First-principles data

beta-Si3N4 [P63/m], vacancy of N, charge +1, on the N site with 3 Si at 1.73 Å, atom: N with 3 Si at 1.72 to 1.75 Å, 2.8 Å from the defect by r2SCAN (remark: the vacancy's electrons may be shared out unevenly) → ground-state Bader charge of N -2.29 e, change in N Bader charge relative to the perfect crystal 0.02 e